crystal  space group  case  method  remark  substitution energy E_sub [eV]
trigonal SrInAl2As  P3m1  Sb_{As}, 1 in 6  MACE-MPA-0 (machine-learned potential)  -  0.46
Nb2SC MAX phase  P63/mmc  P substituting for C, 1 in 8  GGA-PBEsol  -  0.76
cubic ordered Cs0.25Rb0.75H  Pm-3m  Na_{Cs}, 1 in 4  GGA-PBEsol  -  0.22
trigonal SnZnSeTe  P3m1  Cu_{Sn} (3-fold site), 1 in 8  LDA  doubtful: it includes the strain energy of another functional's geometry  1.08
tetragonal Ge2SiC  P-4m2  Al_{Si}, 1 in 8  MACE-MPA-0 (machine-learned potential)  doubtful: it relaxed to a cell whose proportions differ from the given one's by over 8%  -0.05
Ga2AlP3  Cm  Te substituting for P (next to 1 Al and 3 Ga), 1 in 15  GGA-PBEsol  doubtful: it includes the strain energy of another functional's geometry  1.41
InGa2N3  P3m1  Mn substituting for Ga (site 3 of 4), 1 in 12  GGA-PBEsol  doubtful  1.72
trigonal ScAlSe3  P3m1  Pb_{Al}, 1 in 7  LDA  doubtful: it includes the strain energy of another functional's geometry  2.20
tetragonal silver(I) oxide (Ag2O)  P42/nnm  Pt_{Ag}, under -0.8% of biaxial strain in the (001) plane, 1 in 16  PET-OMat-S (machine-learned potential)  -  0.75
orthorhombic Ti3MoSi4  Pmmm  Fe_{Mo}, under -1.5% of biaxial strain in the (010) plane (on the ordered crystal's own axes), 1 in 4  MACE-MPA-0 (machine-learned potential)  -  0.23
PdNi  P-6m2  Co substituting for Ni, 1 in 18  PET-OMat-S (machine-learned potential)  -  -0.02
orthorhombic Y2Se2HI  Pmm2  Br_{Se} (10-fold site), 1 in 8  SevenNet-l3i5 (machine-learned potential)  doubtful: it relaxed to a cell whose proportions differ from the given one's by over 8%  0.49